Calculated properties

Calculations on AgCuIn₄ in Fmmm with DFT-r2SCAN yield an a-axis length of 9.436 Å, a lattice constant b of 9.557 Å and a lattice parameter c of 11.27 Å.
With r2SCAN+D3(BJ), we obtain for NSc₂Sn (11-20) in R-3m (8.2 Å slab) a work function Φ of 3.31 eV.
Calculations on RhSc₃Si₂Y₃ in P-62m with optPBE-vdW yield a DOS within ~0.4 eV of EF of 1.141 states/eV per atom.
With DFT-r2SCAN, we obtain for Cu₃HfTi in P4/nmm a DOS within ~0.4 eV of EF of 0.452 states/eV per atom.